Simulation summary

* gas-phase DEA reaction CF3CN + e⁻ → CF2CN + F⁻, parent molecule: trifluoroacetonitrile: CCSD(T)//ωB97X-D3(BJ) (remark: not checked against measurements) reaction threshold energy from thermochemistry at 0 K 1.73 eV
* gas-phase dissociative ionization e⁻ + BBr3(thf) → BBr3 + THF⁺ + 2 e⁻, thf: tetrahydrofuran: B2GP-PLYP-D3(BJ)//ωB97X-D3(BJ) (remark: not checked against measurements) reaction threshold energy from thermochemistry at 0 K 10.17 eV
* the gas-phase ion-pair formation e⁻ + GaCl2(dmae) → GaCl(dmae)⁺ + Cl⁻ + e⁻, dmae: 2-dimethylaminoethoxo: r2SCAN-D4//ωB97X-D3(BJ) (remark: not checked against measurements) reaction threshold energy from thermochemistry at 0 K 7.09 eV
* gas-phase dissociative ionization e⁻ + cyclopentanone → C5H7O⁺ (SMILES O=C1[CH]CCC1) (rearranged) + H + 2 e⁻: r2SCAN-D4//ωB97X-D3(BJ) reaction threshold energy from thermochemistry at 0 K 11.33 eV